Calculated properties

Crystal; Case; Functional; Remark; Result
cyclo[C(CH2CH3)CH2CH2CH2CH2]* on Al-terminated Ni2Al3(10-11); -; rev-vdW-DF2; this method missed its lab check; formation energy (against CH4(g) and H2(g)) 4.24 eV
interstitial O in amorphous Ga-Zn oxide (Ga:Zn = 2:1); mean over 3 sites with 2 Ga + 1 Zn around the defect's anion, Fermi level at the conduction band minimum, against ½O2; hybrid DFT (HSE06); "a learned potential made the glass; not checked against measurements, and a related check on crystals missed"; formation energy (charge -2) -2.24 eV
Zn on Hf's site near the interface of amorphous HfO2 on amorphous In3GaZn2O8; 0.9 Å into the amorphous HfO2 from interface 2, at a site bonded to 8 O, Fermi level at the VBM of amorphous In3GaZn2O8, against hcp Zn and hcp Hf; HISS; "one site in one model; includes a wider rearrangement of the stack; not converged with the cell's size; a hybrid's energy for a metal is a doubtful reference; not checked against measurements"; formation energy (charge +2) 6.84 eV
CH2CH2CH2CH2CH ring adsorbed on Al/Ru-terminated RuAl(110); -; r²SCAN+rVV10//rev-vdW-DF2; "the same calculation in rev-vdW-DF2 missed its lab check; the slab's lower magnetic state isn't used"; formation energy (against CH4(g) and H2(g)) 3.51 eV